Computed values

crystal; case; theory; remark; chemisorption or physisorption energy (negative if bound) [eV]
MoBr4 adsorbed on Si-terminated tetragonal MoSi2(112) precovered with 4.0 N(CH3)2 per nm²; 1.24 nm² cell; r2SCAN+rVV10//rev-vdW-DF2; "the same calculation in rev-vdW-DF2 missed its lab check on clean surfaces; an adsorbed state may be short-lived"; -0.64